Crystal; Case; Theory; Hirshfeld charge on Si [e]; Hirshfeld charge on O [e]; Partial charge per Br atom (Hirshfeld) [e]
gaseous SiOBr2; name: dibromooxosilicon; ωB97X-D3(BJ); 0.47; -0.45; -0.01